With HSE06 hybrid DFT, we obtain for AlVSbO6 (P42nm) a high-frequency dielectric constant of 4.69, a refraction index of 2.17, a n_max − n_min of 0.127, a sub-bandgap reflectance of 0.136 and an electronic dipole polarizability of 11.9 Å³ per formula unit.
Calculations on LBO (LiB3O5) (300 K) with r2SCAN meta-GGA yield a Λ_median of heat-carrying phonons of 30 nm, a median group velocity of heat-carrying phonons of 3.9 km/s and a thermal-conductivity-weighted median phonon lifetime of 6.8 ps.
Calculations on CrH2P3O10 (P2_1/c, monoclinic) with HSE06 hybrid DFT yield a high-frequency dielectric constant of 2.58, a refraction index of 1.61, a n_max − n_min of 0.008, a sub-bandgap reflectance of 0.054 and an electronic dipole polarizability of 15.1 Å³ per formula unit.
With r²SCAN+rVV10, we obtain for Ba6ZrS8 (Fm-3m, cubic) an rms atomic displacement of barium per Cartesian direction at 0 K of 0.040 Å, an rms atomic displacement of zirconium per Cartesian direction at 0 K of 0.040 Å and an rms atomic displacement of sulfur per Cartesian direction at 0 K of 0.055 Å.
With HSE06 + SOC, we obtain for free carriers (electrons) in K2Si4O9 (P6_3/m, hexagonal) a thermopower S with 1e+18 carriers/cm³ at 900 K of -537 μV K⁻¹, a thermopower S with 1e+19 carriers/cm³ at 900 K of -340 μV K⁻¹ and a thermopower S with 1e+20 carriers/cm³ at 900 K of -159 μV K⁻¹.
Calculations on holes in CaSeO4·2H2O (C2/c) with HSE06 + SOC (remark: The holes are so heavy that they may hop rather than move in bands, which the calculation assumes) yield a thermopower S with 1e+18 carriers/cm³ at 300 K of 812 μV K⁻¹, a thermopower S with 1e+19 carriers/cm³ at 300 K of 614 μV K⁻¹, a thermopower S with 1e+20 carriers/cm³ at 300 K of 416 μV K⁻¹ and a thermopower S with 1e+21 carriers/cm³ at 300 K of 219 μV K⁻¹.
With r2SCAN meta-GGA, we obtain for Hf (P6/mmm, hexagonal) (300 K) a Λ_median of heat-carrying phonons of 30 nm, a median group velocity of heat-carrying phonons of 2.0 km/s and a thermal-conductivity-weighted median phonon lifetime of 16 ps.
With r²SCAN + SOC, we obtain for free carriers (electrons) in InSbSe2 (R-3m, rhombohedral) (remark: The undoped crystal's own electrons and holes change the coefficient by 10 μV/K or more up to 10²⁰ per cm³ at 300 K, up to 10²⁰ at 600 K and up to 10²⁰ at 900 K, and the second set's often at heavier doping and lower temperature too. Those values, of which some even have their sign reversed, hang on the overlap, and on giving electrons and holes the same relaxation time. r2SCAN can close a real gap. HSE06 gives these bands no gap) a peak thermoelectric power factor per relaxation time at 900 K for a thermopower magnitude of 100 μV/K or more of 97 ×10¹⁰ W/(m K² s).
With r²SCAN+U, we obtain for Rb2CoF6 (Fm-3m, cubic) (300 K) a phononic part of the thermal conductivity of 1.4 W m⁻¹ K⁻¹, a phonon thermal conductivity of the isotopically pure crystal of 1.4 W m⁻¹ K⁻¹, a κL at 100 nm grain size of 1.3 W m⁻¹ K⁻¹, a lattice thermal diffusivity of 0.69 mm²/s, a volumetric specific heat at constant volume of 2.10 MJ/(m³ K) and a heat-capacity-weighted anharmonic phonon linewidth as a percentage of frequency of 5.9.
With r²SCAN + SOC, we obtain for electrons in ScIrGe (Pnma) (remark: The undoped crystal's own electrons and holes change the coefficient by 10 μV/K or more up to 10²¹ per cm³ at 300 K, up to 10²¹ at 600 K and up to 10²¹ at 900 K, and the second set's often at heavier doping and lower temperature too. Those values hang on the overlap, and on giving electrons and holes the same relaxation time. HSE06 gives these bands no gap) a thermopower S with 1e+18 carriers/cm³ at 300 K of -3 μV K⁻¹, a thermopower S with 1e+19 carriers/cm³ at 300 K of -3 μV K⁻¹, a thermopower S with 1e+20 carriers/cm³ at 300 K of -4 μV K⁻¹ and a thermopower S with 1e+21 carriers/cm³ at 300 K of -8 μV K⁻¹.
Calculations on holes in Sn2P2S6 (R-3, rhombohedral) with HSE06 + SOC yield a thermopower S with 1e+18 carriers/cm³ at 300 K of 619 μV K⁻¹, a thermopower S with 1e+19 carriers/cm³ at 300 K of 421 μV K⁻¹, a thermopower S with 1e+20 carriers/cm³ at 300 K of 227 μV K⁻¹ and a thermopower S with 1e+21 carriers/cm³ at 300 K of 65 μV K⁻¹.
With HSE06 + SOC, we obtain for holes in Zn2Mo3O8 (P6_3mc, hexagonal) (remark: The holes are so heavy that they may hop rather than move in bands, which the calculation assumes) a thermopower S with 1e+18 carriers/cm³ at 900 K of 876 μV K⁻¹, a thermopower S with 1e+19 carriers/cm³ at 900 K of 678 μV K⁻¹, a thermopower S with 1e+20 carriers/cm³ at 900 K of 480 μV K⁻¹ and a thermopower S with 1e+21 carriers/cm³ at 900 K of 280 μV K⁻¹.